{"formula": "La2WN4", "sg": "Fddd", "xc": "r2SCAN", "mean electron effective mass [electron masses]": 0.46}
{"formula": "NbVW6", "sg": "Cmmm", "xc": "r2SCAN", "states at the Fermi level [per eV per atom]": 0.38}
{"formula": "ErTc2", "sg": "P6_3/mmc", "xc": "r2SCAN", "electrons per atom (filled shells, Er 5d)": 2.2, "band centre from the Fermi level (filled shells, Er 5d) [eV]": -2.12, "electrons per atom (filled shells, Tc 4d)": 6.1, "band centre from the Fermi level (filled shells, Tc 4d) [eV]": -2.44}
{"formula": "LiLaGe2", "sg": "Pnma", "xc": "r2SCAN", "nearest neighbours (Ge–Ge) [Å]": 2.53, "nearest neighbours (Li–Ge) [Å]": 2.62, "nearest neighbours (La–Ge) [Å]": 3.15}
{"formula": "Sr2Pt6AlB", "sg": "R-3m", "xc": "r2SCAN", "width of hyperbolic range [eV]": 0.00, "mean interband ε2 from 800 to 2500 nm": 21}
{"formula": "Rb4UBr7", "sg": "C2/m", "xc": "r²SCAN+U", "hole mass (along b) [m_e]": 3.5}
{"formula": "Sc2FeB6", "sg": "Pbam", "xc": "r2SCAN", "interband ε2 (0.5 eV)": 24, "interband ε2 (0.75 eV)": 20, "interband ε2 (1 eV)": 20, "interband ε2 (1.25 eV)": 17, "interband ε2 (1.5 eV)": 22, "interband ε2 (2 eV)": 18}
{"formula": "MgSn2Te3", "sg": "Fddd", "xc": "r²SCAN+rVV10", "band centre from the valence band top (filled shells, Te 5p) [eV]": -2.88}
{"formula": "Ba6PdP2", "sg": "C2/m", "xc": "r²SCAN+rVV10", "mean Bader basin volume (Ba) [Å³]": 45.7, "mean Bader basin volume (Pd) [Å³]": 45.2, "mean Bader basin volume (P) [Å³]": 44.1}
{"formula": "ordered LaPd2As1.5P0.5", "sg": "P-4m2", "xc": "r2SCAN", "resistivity times mean free path along worst axis [×10⁻¹⁶ Ω m²]": 50.8}
{"formula": "TiPt6In", "sg": "P4/mmm", "xc": "r2SCAN", "shear modulus [GPa]": 86.1, "Young's modulus [GPa]": 230, "Poisson ratio": 0.34, "density [g/cm³]": 17.7, "hydrostatic bulk modulus [GPa]": 234, "universal anisotropy index": 0.27}
{"formula": "MnTi2GeO6", "sg": "R3", "xc": "r²SCAN+U", "bulk over shear modulus": 2.97, "longitudinal sound speed [km/s]": 5.95, "transverse sound speed [km/s]": 2.87, "mean sound speed [km/s]": 3.22, "Debye temperature [K]": 423, "minimum lattice thermal conductivity [W/(m K)]": 1.3}